Crystal	System	Theory	Remark	ω_harm [cm^-1]	Harmonic wavenumber ν̃ of the deuterated analogue (D instead of H) [cm^-1]
α-cristobalite SiO2(101) surface with 4.9 single silanol groups per nm²	band of the scissor of NH2 bonded to Hf (one mode per cell) at the reacting site after the step O-HfBr3* + NH3 → O-HfBr2(NH2)* + HBr (earlier: HfBr4 binds at O-H and loses Br as HBr), 1.6 nm² per periodic cell	r²SCAN+rVV10	such values missed their lab check in r2SCAN+rVV10; the product may have lower forms	1534	1140